Calculated properties

Gold substituting for aluminum in corundum (aluminum oxide) (charge +1, spin 1/2, about C1 symmetry, nucleus: O with 3 Al at 1.86 to 2.00 Å and 1 Au at 1.97 Å, 1.97 Å from the atom with the most spin) was studied in DFT-HSE06, where its p-orbital spin population in the atom's PAW sphere equals 0.020 electrons.